Calculated properties

Calculations on monoclinic Rb$_{2}$GdGaSi$_{4}$O$_{12}$ [#15] with DFT (r2SCAN) yield an electron effective mass m* of 0.55 m_e.
With r2SCAN+rVV10, we obtain for Sr2SiSe4 [P21/m] an electron effective mass m* of 0.75 m_e.